DFT results

Compound	Space group	System	Theory	Remark	Result
YAl(BO₃)₂	R3̄, rhombohedral	temperature: 300	Boltzmann equation in r²SCAN	-	average lattice thermal conductivity at 300 K from the Boltzmann transport equation with r2SCAN 11.64 W/(m K); 300 K lattice thermal conductivity (LTC) in the lowest-κ direction from r2SCAN Boltzmann transport calculations 9.89 W/(m K); κ_L anisotropy (max/min) at 300 K from the r²SCAN phonon BTE 1.27; r2SCAN Boltzmann-equation mean phonon linewidth relative to frequency at 300 K 1.33 %; coherence fraction κ_C/(κ_P + κ_C) at 300 K from r2SCAN BTE calculations 3.21 %
Zr4AlC3	P63/mmc	-	r²SCAN+rVV10	-	bulk modulus K 166 GPa
HfSn2S4	Pnma	carriers: electrons	DFT-HSE06	-	m_e* (HSE06, lightest direction) 0.24 m0; HSE06 electron effective mass along the heaviest direction 11.89 m0; assured m*_DOS,e (HSE06) 2.47 m0; electron Fermi-surface complexity factor calculated with the HSE06 hybrid functional 6.9; assured n-type complexity factor calculated with the HSE06 hybrid functional 6.9; smallest HSE06 direct gap between the first and second conduction bands near the band edge 0.00 eV
La₄Ta₄W₅O₂₇	P3̄c1, trigonal	-	DFT-r2SCAN	-	calculated band gap E_g 0.00 eV
Sr₃LuBi₃	R3c, rhombohedral	-	strained cells' levels (r²SCAN, without spin-orbit coupling)	-	electron deformation potential 2.2 eV
TbBiV₂W₂O₁₂	Pc, monoclinic	temperature: 300	r²SCAN+U	without scattering by spins	maximum directional κ_L at 300 K from the r2SCAN+U phonon Boltzmann transport equation 4.30 W/(m K); average κ_L at 300 K without isotope scattering (r2SCAN+U, phonon BTE) 3.37 W/(m K); lattice thermal conductivity along the a axis at 300 K from the Boltzmann transport equation with r2SCAN+U 4.30 W/(m K); κ_lat,b (300 K, BTE, r²SCAN+U) 2.61 W/(m K); κ_ph ∥ c (300 K, BTE, r2SCAN with Hubbard U) 3.20 W/(m K)
ZnSiAsP	I2₁2₁2₁, orthorhombic	-	strained cells' stresses (r²SCAN)	-	AMSET input longitudinal modulus 157 GPa
LiInSb₂	Pca2₁, orthorhombic	-	r²SCAN+rVV10	-	D_calc 5.35 g cm⁻³; E_coh per atom 2.76 eV atom⁻¹